r²SCAN+rVV10 predicts that the reaction O-Zr(NMe2)3* → O-Zr(NMe2)(NMeCH2)* + HNMe2 (hydrogen transfer between ligands; following O-H* + Zr(NMe2)4 → O-Zr(NMe2)3* + HNMe2; the grafted Zr is bonded to one O and one OH of the surface) on α-cristobalite SiO2(101) terminated by 4.9 non-geminal single silanol groups per nm² (1.63 nm² surface cell) (remark: not checked against measurements; a lower path may exist; other bonds change too) has a barrier for the back reaction of the adsorbed products of 1.03 eV. HISS predicts that an O_3≡Si• defect near the interface of SiO2 on the polar faces of 4H-SiC (4.6 Å into the amorphous SiO2 from interface 1, the Si face, (0001), of 4H-SiC against SiO2, total charge 0, reaction: Si• + HF → Si-F + H) (remark: one path at one site in one model; the released atom ends up bonded, not free; an end point may not be fully relaxed; more than one step, with one saddle converged; not checked against measurements) has a reverse barrier of 4.49 eV. RPBE//r²SCAN+rVV10 predicts that the etch step (*Si)2SiF2 + HF(g) → (*Si)SiF3 + *SiH (HF breaking the Si-Si back bond; once the site has reacted with 1 F2) on Si(111) with one F bonded to every outermost Si atom (1.15 nm² surface cell) (remark: r2SCAN+rVV10 missed its lab check on barriers; an adsorbed atom starts beneath the surface; other bonds change too) has a reverse barrier of 2.22 eV. r2SCAN predicts that an unsaturated bond on a Si atom bonded to three other Si atoms, close to the interface of HfSiO4 on Si(001) (0.6 Å into the Si from interface 1, the upper (001) face of Si against HfSiO4, total charge 0, reaction: Si• + H2O → Si-OH + H) (remark: one path at one site in one model; the released atom ends up bonded, not free; an end point may not be fully relaxed; more than one step, with one saddle converged; the path dips below its end; the products have a lower arrangement; not checked against measurements) has a reverse barrier of 0.59 eV.